Compound & Case & Functional & Minimum Zn-Mo internuclear distance [Å] & Bader partial charge on the Zn solute [e] & GB expansion along the plane normal, referenced to the clean GB [Å] \\
\hline
solute Zn at the Σ11 (113) [1$\bar{1}$0] symmetric tilt boundary of a bcc Mo bicrystal & substituting for Mo, 3.04 solute atoms per nm² & DFT-r2SCAN & 2.52 & -0.42 & -0.11 \\